{"formula": "AlNbO4", "sg": "F-43m", "xc": "DFT (PBEsol)", "lowest optical phonon at the zone centre (negative if imaginary) [cm⁻¹]": 50.82, "mean electronic relative permittivity": 2.318, "long-wavelength refractive index (mean over directions)": 1.523, "birefringence (extraordinary less ordinary index)": 0.000}
{"formula": "Ga5NP4", "sg": "I-4", "xc": "PET-OMAD-S (machine-learned potential)", "formation energy [eV/atom]": -0.38}